According to r2SCAN+rVV10, HF/MgO(100) (8.5 molecules nm⁻² adsorbed on the clean surface) (periodic surface cell, 1.41 nm² in area) (remark: a rebuilt layer, which a real surface needn't reach; from a provisional projection) has an ICOHP_avg,before of retained Mg–O back bonds for surface Mg that ends up bonded to 1 added F of -1.39 eV and a final-state average ICOHP of the unbroken back bonds to O of surface Mg atoms having 1 added F neighbors of -1.39 eV. According to r2SCAN+rVV10, a rearranged form of amorphous InGaZnO4 with OH, after adsorbing 5.2 HCl per nm² (1.16 nm² cell) (remark: a rebuilt layer, which a real surface needn't reach; from a provisional projection; one patch of a glass that a learned potential made) has an ICOHP_avg,before of retained Ga–O back bonds for surface Ga that ends up bonded to 1 added Cl of -5.99 eV and a final-state average ICOHP of the unbroken back bonds to O of surface Ga atoms having 1 added Cl neighbors of -5.41 eV.